Simulation summary

With ωB97X-D3(BJ), we obtain for gaseous Cl2O (name: dichlorine monoxide) a distance between the central O atom and a coordinating Cl atom of 1.681 Å and a θ_Cl-O-Cl of 112 deg.
With ωB97X-D3(BJ), we obtain for gaseous Cl2O⁺ (doublet, cation of: dichlorine monoxide) a distance between the central O atom and a coordinating Cl atom of 1.619 Å and a θ_Cl-O-Cl of 118 deg.